Computed values

With r2SCAN meta-GGA, we obtain for C incorporated on the P sublattice (next to 2 Ga and 2 In) in As3Ga2In3P2 [Cm] (1 in 6) a calculated largest energy gap near the Fermi level of 0.544 eV and a calculated electronic gap between occupied and empty levels of 0.000 eV. Calculations on NaO2Rb5Te [P4/mmm] with MS0 yield a calculated largest energy gap near the Fermi level of 0.847 eV and a calculated electronic gap between occupied and empty levels of 0.847 eV.